compound & symmetry & case & method & remark & result \\
\hline
BSbGaAl2As5 & R3m & - & PBEsol & - & volume per atom 22 Å3/atom \\
W3MoSe6Te2 & Pmm2 & - & PBE+D3(BJ) & - & first-shell W bond distance (max.) 2.698 Å \\
Ag1 Ba1 Na1 Se4 Sn1 & C2, #5 & pressurized to 2 GPa & HSE06@PBE & - & calculated minimum direct band gap 1.993 eV \\
Li7 O6 Ta1 & R3, #146 & - & PBE & doubtful & electron band mass 2.40 m_0 \\
Ga3 Y1 & Pm-3m, #221 & - & optB88-vdW & - & volume per atom 20 Å3/atom \\
Ge5SiN8 & I-4 & -4.5% biaxial strain in the (100) plane, other dimensions held & PBEsol & - & strain-induced change in total energy 63.74 meV atom⁻¹; mean in-plane normal stress in the tension-positive convention -21.29 GPa \\
ordered Ga0.5Al0.5P & R3m, #160 & (0001)-plane biaxial strain: -3.6%, cell clamped out of plane & PBEsol & - & strain-induced change in total energy 38.58 meV atom⁻¹; mean in-plane normal stress in the tension-positive convention -8.979 GPa \\
CoAl (cobalt monoaluminide) & R-3m, #166 & - & PBEsol & - & volume per atom 12 Å3/atom \\
ordered Cd0.75Zn0.25S & P-43m, #215 & pressurized to 6 GPa & LDA & - & lowest optical phonon frequency at Γ (imaginary shown as negative) 36.95 cm-1; average high-frequency dielectric constant 6.418 \\
Bi1 O6 Pb2 Ta1 & Amm2, #38 & - & PBEsol & - & orientationally averaged effective hole mass (harmonic average) 0.593 m_0 \\
In2 N1 P1 & P3m1, #156 & +0.8% uniaxial deformation along [1-100] & PBEsol & - & calculated energy gap 0.0 eV \\
AuCl & - & sheet, -0.5% biaxial strain in its plane & PBE+D3 & - & CBM depth below vacuum 3.6 eV \\
Be3 Mg1 O4 & Amm2, #38 & - & PBE & - & volumetric mass density 2.792 g/cm3; average nearest-neighbor distance ⟨d_NN⟩ 1.669 Å; cell length a 2.831 Å; unit-cell parameter b 6.755 Å; c-axis length 7.174 Å; mean distance between the magnesium site and the 4 closest atoms 1.902 Å \\
Ni2 Pd1 Pt1 & C2/m, #12 & - & PBEsol & - & density of states within about 0.2 eV of the Fermi energy 1.497 states/eV per atom; mean Fermi velocity ⟨v_F⟩ 2.565 10⁵ m/s; DOS spin polarization near E_F -68.26 %; largest on-site spin moment 0.775 μ_B \\
PdPtAsI & - & sheet & PBE & doubtful & vacuum work function 4.7 eV \\
Co2 Mo1 Ta1 & Cmmm, #65 & [001]–[100] shear strain: +1.2% & PBEsol & - & average nearest-neighbor distance ⟨d_NN⟩ 2.616 Å; shortest Ta nearest-neighbour distance 2.616 Å; first-shell Ta bond distance (max.) 2.693 Å \\
GaAl2BP4 & Cm & - & LDA & - & calculated energy gap 0.3 eV \\
Ca1 O6 Pb1 Zr2 & P4/mmm, #123 & - & MACE-MPA-0 (machine-learned potential) & - & enthalpy of formation -2.9 eV atom⁻¹ \\
O6 Pb2 Sn1 Ti1 & I4mm, #107 & pressurized to 6 GPa & PBE & - & calculated minimum direct band gap 2.684 eV \\
Ge3Si & P-6m2 & +1.5% uniaxial strain along [0001] & PBEsol & - & lowest optical phonon frequency at Γ (imaginary shown as negative) 51.52 cm-1 \\
TaTiW5Mo & R3m & - & optB86b-vdW & - & density of states within about 0.2 eV of the Fermi energy 0.559 states/eV per atom \\
Ga4Sb3As & Cm & -1% biaxial strain in the (001) plane & MACE-MPA-0 (machine-learned potential) & - & strain-induced change in total energy 1.640 meV atom⁻¹; mean in-plane normal stress in the tension-positive convention -0.941 GPa \\
K2BaSi4 & Ima2 & +2.4% uniaxial strain along [010] & PBE & - & first-shell Si bond distance (max.) 2.471 Å; mean strain normal to the load axis -0.807 % \\
Nb1 S2 Se2 W1 & P3m1, #156 & - & GFN1-xTB (tight binding) & - & lowest optical phonon frequency at Γ (imaginary shown as negative) 15.05 cm-1 \\